Simulation summary

[PBEsol] fluorite-type PtSn2 [Fm-3m]: electronic DOS in a window of about ±0.2 eV centered on the Fermi energy = 0.347 states/eV per atom, polycrystalline shear modulus in the Voigt-Reuss-Hill approximation = 27.09 GPa, Hill Young's modulus EH = 74.90 GPa, elastic constant C11 = 150.3 GPa, elastic constant C12 = 84.10 GPa, elastic constant C44 = 23.70 GPa